Calculations on an O atom (bonded to 1 In and 3 Zn at 1.98 to 2.05 Å) in reduced-density amorphous InGaZnO4 (ρ = 5.53 g cm⁻³) (defect-free, melt-quenched sample 8) with r2SCAN (remark: such values missed their lab check; a learned potential made the glass; the sign means little, as η is near 1) yield a NQCC C_Q for ¹⁷O of 3.05 MHz and a quadrupole asymmetry parameter η of 0.99.